First-principles data

Compound	System	Method	Remark	Result
α-cristobalite SiO2(101) with 4.9 single silanols per nm²	surface O atom (bonded to H and Si, and to Sn of the adsorbate; 0.1 Å above the adsorbate-free surface's top heavy atom) beside intact adsorbed Sn(OMe)4, coverage 0.61 per nm²	r2SCAN ΔSCF on r2SCAN+rVV10 geometries	its lab check passed, but had no case like this	core-level O 1s binding energy (from the vacuum level of the adsorbate-free surface, calibrated to one measured line) 539.50 eV; core-level O 1s binding-energy shift (relative to the substrate's own line) 1.52 eV; initial-state part of the O 1s shift (relative to the substrate's own line) 1.36 eV; final-state (screening) part of the O 1s shift (relative to the substrate's own line) 0.16 eV
clean Mo(110) surface	O atom (in C5MoO5; bonded to C, and to Mo of the surface) of the adsorbed product of the step Mo(CO)6 → Mo(CO)5* + CO*, coverage 0.89 per nm²	r2SCAN ΔSCF on r2SCAN+rVV10 geometries	its lab check passed, but had no case like this; the product may have lower forms	core-level O 1s binding energy (from the Fermi level, calibrated to one measured line) 530.75 eV
am-Al2O3 with a surface F concentration of 7.2 at./nm²	surface O atom (bonded to 3 Al, and to Zr of the adsorbate; 1.7 Å below the adsorbate-free surface's top heavy atom) beside intact adsorbed ZrCl4, coverage 0.90 per nm²	r2SCAN ΔSCF on r2SCAN+rVV10 geometries	its lab check passed, but had no case like this; one small patch, and a learned potential made the glass; the surface is metastable, as it has a lower form; a bond of the surface opens	core-level O 1s binding energy (from the vacuum level of the adsorbate-free surface, calibrated to one measured line) 537.42 eV; core-level O 1s binding-energy shift (relative to the substrate's own line) -0.30 eV; initial-state part of the O 1s shift (relative to the substrate's own line) -0.04 eV; final-state (screening) part of the O 1s shift (relative to the substrate's own line) -0.26 eV
clean Al(111) surface	O atom (in CO; bonded to C) of the adsorbed product of the step Ru(dmbd)(CO)3 → Ru(dmbd)(CO)2* + CO* (dmbd = 2,3-dimethylbutadiene), coverage 0.91 per nm²	PBEsol ΔSCF on r2SCAN+rVV10 geometries	its lab check passed, but had no case like this; the product may have lower forms	core-level O 1s binding energy (from the Fermi level, calibrated to one measured line) 532.59 eV
bare Si(100), with buckled dimers (p(2×2))	O atom (in C5MoO5; bonded to C, and to Si of the surface) of reacted Mo(CO)6 (split into C5MoO5 (on Si) and CO (on Si)), coverage 0.85 per nm²	HSE06 ΔSCF on r2SCAN+rVV10 geometries	its lab check passed, but had no case like this; other products may be lower	core-level O 1s binding energy (from the vacuum level of the adsorbate-free surface, calibrated to one measured line) 538.59 eV
clean Ru(0001) surface	O atom (bonded to C, and to 2 Ru of the surface) of intact adsorbed MeCHO, coverage 0.99 per nm²	RPBE ΔSCF on r2SCAN+rVV10 geometries	at best metastable, as a reacted form is lower	core-level O 1s binding energy (from the Fermi level, calibrated to one measured line) 530.97 eV
gaseous trimethoxoaluminium (Al(OMe)3)	O atom (bonded to C and Al; one of 3 alike), isolated molecule	PBEsol ΔSCF on r2SCAN+rVV10 geometries	its lab check passed, but lacked some of these elements	core-level O 1s binding energy (from the vacuum level, calibrated to one measured line) 537.69 eV; core-level O 1s binding-energy shift (relative to O bonded to 2 H in gaseous H2O) -2.21 eV
(-111)-oriented monoclinic HfO2 after surface hydroxylation (2.3 × 10¹⁴ terminal and 2.3 × 10¹⁴ bridging OH groups/cm²)	O atom (bonded to C, and to Hf of the surface; accepting an H bond from O) of intact adsorbed acetylacetone (enol), coverage 0.76 per nm²	PBEsol ΔSCF on r2SCAN+rVV10 geometries	its lab check passed, but had no case like this; at best metastable, as a reacted form is lower; a bond of the surface opens	core-level O 1s binding energy (from the vacuum level of the adsorbate-free surface, calibrated to one measured line) 536.28 eV; core-level O 1s binding-energy shift (relative to the substrate's own line) 0.93 eV
amorphous InGaZnO4 with a surface OH density of 6.9 nm⁻²	surface O atom (bonded to H, Zn and Ga; donating an H bond to O; 0.5 Å below the adsorbate-free surface's top heavy atom) beside reacted MeOH (split into CH3O (on Ga) and H (on O)), coverage 0.86 per nm²	r2SCAN ΔSCF on r2SCAN+rVV10 geometries	its lab check passed, but had no case like this; one small patch, and a learned potential made the glass; the surface is metastable, as it has a lower form; other products may be lower	core-level O 1s binding energy (from the vacuum level of the adsorbate-free surface, calibrated to one measured line) 536.19 eV; core-level O 1s binding-energy shift (relative to the substrate's own line) 1.64 eV; initial-state part of the O 1s shift (relative to the substrate's own line) 0.44 eV; final-state (screening) part of the O 1s shift (relative to the substrate's own line) 1.20 eV
gaseous tetramethoxygermane (Ge(OMe)4)	O atom (bonded to C and Ge; one of 4 alike), isolated molecule	PBEsol ΔSCF on r2SCAN+rVV10 geometries	-	core-level O 1s binding energy (from the vacuum level, calibrated to one measured line) 537.94 eV; core-level O 1s binding-energy shift (relative to O bonded to 2 H in gaseous H2O) -1.96 eV
bare β-Si3N4(0001)	O atom (bonded to O, and to Si of the surface) of intact adsorbed O2, coverage 0.67 per nm²	PBEsol ΔSCF on r2SCAN+rVV10 geometries	its lab check passed, but had no case like this; the surface is metastable, as it has a lower form; at best metastable, as a reacted form is lower; less sure, as electrons probably drifted into a level that the hole pulls down	core-level O 1s binding energy (from the vacuum level of the adsorbate-free surface, calibrated to one measured line) 537.19 eV
clean wurtzite ZnO(10-10)	surface O atom (bonded to 3 Zn, and to Hf of the adsorbate; 1.0 Å below the adsorbate-free surface's top heavy atom; one of 2 alike) beside the adsorbed product of the step HfCl3* → HfCl2* + Cl* (earlier: HfCl4 dissociates at its bond to Cl), coverage 0.75 per nm²	r2SCAN ΔSCF on r2SCAN+rVV10 geometries	its lab check passed, but had no case like this; the product may have lower forms	core-level O 1s binding energy (from the vacuum level of the adsorbate-free surface, calibrated to one measured line) 535.77 eV; core-level O 1s binding-energy shift (relative to the substrate's own line) 0.31 eV; initial-state part of the O 1s shift (relative to the substrate's own line) 0.16 eV; final-state (screening) part of the O 1s shift (relative to the substrate's own line) 0.15 eV
amorphous SiO2 between TiN(001) electrodes with 1.7 more O per nm²	O atom (bonded to 1 Si at 1.60 Å and 1 Ti at 1.88 Å with an angle of 142°; 1.9 Å into the amorphous SiO2 from the electrode's outer plane) in a stack	PBEsol ΔSCF on r2SCAN geometries	atoms' shifts narrowly missed their lab check; one small model of the interface; the oxide's binding energies are probably too high	core-level O 1s binding energy (from the Fermi level, calibrated to one measured line) 530.53 eV
TiN(001)/a-HfO2/TiN(001) stack with 5.2 extra O atoms per nm²	O atom (bonded to 1 Ti at 1.96 Å and 2 Hf at 2.09 to 2.24 Å; 2.3 Å from the defect's centre; 2.1 Å into the amorphous HfO2 from the electrode's outer plane) at an O vacancy (2.1 Å into the amorphous HfO2 from the electrode's outer plane) in a stack	PBEsol ΔSCF on r2SCAN geometries	atoms' shifts narrowly missed their lab check; one small model of the interface; the stack has a lower, rebuilt form; the oxide's binding energies are probably too high	core-level O 1s binding energy (from the Fermi level, calibrated to one measured line) 530.63 eV
clean Cu2O(111)	surface O atom (bonded to 4 Cu; 2.5 Å below the surface's top heavy atom; one of 4 alike)	PBEsol ΔSCF on r2SCAN+rVV10 geometries	its lab check passed, but had no case like this; another termination may be more stable; the surface is metastable, as it has a lower form	core-level O 1s binding energy (from the vacuum level, calibrated to one measured line) 535.87 eV; core-level O 1s binding-energy shift (relative to the substrate's own line) -0.14 eV
clean Cu(111) surface	O atom (in CO; bonded to C) of reacted COS (split into CO (on Cu) and S (on Cu)), coverage 1.14 per nm²	RPBE ΔSCF on r2SCAN+rVV10 geometries	its lab check passed, but had no case like this; other products may be lower	core-level O 1s binding energy (from the Fermi level, calibrated to one measured line) 531.40 eV